DFT results

[B1WC] SnGe2Si13 (space group P-42m): computed largest eigenvalue gap in the neighborhood of the Fermi level = 0.984 eV, computed HOMO-LUMO gap = 0.984 eV
[DFT (r2SCAN)] tetragonal Pt2Ni3 (space group I4/mmm, tetragonal), gallium atom occupying a platinum lattice site, 1 in every 10 substituted: substitutional energy = -1.1 eV
[DFT-PBEsol] rhombohedral Mn12Ge5 (space group R32, rhombohedral) (remark: doubtful): electronic density of states near the Fermi level (within about 0.4 eV) = 0.994 states/eV per atom, degree of spin polarisation around E_F = 2.91 %, largest single-site spin moment (m_max) = 1.894 Bohr magnetons
[DFT (LDA)] monoclinic Ba4SbS2 (space group P21/m, monoclinic): electronic density of states near the Fermi level (within about 0.4 eV) = 0.538 states/eV per atom
[hybrid DFT (HSE06)] tetragonal La2ScPt4Al3 (space group P-4m2, tetragonal), neutral platinum vacancy (site 1 of 3), supercell of 30 atoms: electronic density of states near the Fermi level (within about 0.4 eV) = 0.532 states/eV per atom
[LAK] monoclinic Mg2Cd2HgSeTe4 (space group Cm, monoclinic) (remark: doubtful: it includes the strain energy of another functional's geometry): energy relative to the composition-weighted average of Cd4HgSeTe4 and Mg4HgSeTe4 in their Imm2 forms = 0.945 meV atom⁻¹
[TM] trigonal BaAuP (space group P-3m1, trigonal), neutral barium vacancy, supercell of 54 atoms: electronic density of states near the Fermi level (within about 0.4 eV) = 0.149 states/eV per atom
[hybrid DFT (HSE06)] InPb2I5 (space group Fmmm): a-axis lattice constant = 12.68 Å, lattice parameter b = 12.69 Å, unit-cell parameter c = 15.52 Å
[vdW-DF-cx] orthorhombic ScPt2Si (space group Cmcm, orthorhombic), (010) facet, 14.6 Å thick: electronic density of states near the Fermi level (within about 0.2 eV) = 0.289 states/eV per atom
[vdW-DF3-opt2] tetragonal YZn2Ga2 (space group I4/mmm, tetragonal), (100) facet, 6.1 Å thick: work function = 4.4 eV
[r2SCAN+SOC] Sc2ZrS3 (space group P63/mmc), Mo substituting for Zr, 1 in 6 (remark: doubtful: it includes the strain energy of another functional's geometry): substitutional energy = 3.0 eV
[r2SCAN+D3(BJ)+SOC] Zr4PtIn3 (space group P4/mmm): computed band gap = 0.0 eV
[DFT (r2SCAN)] cubic V12Ge3As (space group Fm-3, cubic): mean atomic volume = 13 A^3/atom
[PET-MAD-S 1.6 (machine-learned potential)] orthorhombic TaNb2Ru3GeSi2 (space group Amm2, orthorhombic): largest normal-mode wavenumber at the simulation cell's Brillouin-zone center = 400.0 cm^-1
[DFT-PBEsol] Bi2Sb4SeTe8, neutral Se-on-Sb antisite (site 3 of 4) in a sheet, 30-atom cell (remark: doubtful): net magnetic moment of the simulation cell (spin only) = 0.333 Bohr magnetons, largest single-site spin moment (m_max) = 0.070 Bohr magnetons
[DFT-PBEsol] Ca3MgO4 (space group Pmmm), Au substituting for Mg, 1 in 4: substitutional energy = 5.4 eV
[hybrid DFT (HSE06)] tetragonal La2Zr2O5Te2 (space group I4/mmm, tetragonal), (101) facet, 12.2 Å thick: average nearest-neighbor distance ⟨d_NN⟩ = 2.287 Å, slab thickness d between the centres of the outermost atoms = 11.26 Å, smallest interatomic separation = 1.893 Å
[DFT-PBEsol] CoPt4Ni4 (space group I4/mmm), (100) surface, 15.8 Å film: work function = 5.1 eV
[hybrid DFT (HSE06)] Nb2Mn3Rh (space group P63/mmc), neutral Nb-on-Rh antisite, 36-atom cell: electronic density of states near the Fermi level (within about 0.4 eV) = 0.715 states/eV per atom
[DFT (r2SCAN)] TaNbFe2B2 (space group Amm2), C substituting for B (site 1 of 2), 1 in 10: a-axis lattice constant = 3.057 Å, lattice parameter b = 3.221 Å, unit-cell parameter c = 13.92 Å, ⟨d⟩ from the doped site to its 2 NNs = 1.751 Å, relative change in mean atomic volume = -0.610 %
[hybrid DFT (HSE06)] triclinic PtAu3Ag4 (space group P-1, triclinic), neutral platinum vacancy, supercell of 32 atoms: electronic density of states near the Fermi level (within about 0.4 eV) = 0.255 states/eV per atom
[DFT-PBEsol] trigonal PdNi2InSb (space group P3m1, trigonal), neutral nickel antisite on the palladium site, 30-atom cell, chemical potentials of the pure elements: energy of formation = 0.7 eV
[HISS] tetragonal Ga2SnBi2 (space group I4/mmm, tetragonal): computed band gap = 0.0 eV
[HSE12s] tetragonal FeCoPt4Ni2 (space group I4/mmm, tetragonal), (100) facet, 7.6 Å thick: electronic density of states near the Fermi level (within about 0.2 eV) = 0.310 states/eV per atom, degree of spin polarisation around E_F = -43.50 %, largest single-site spin moment (m_max) = 3.803 Bohr magnetons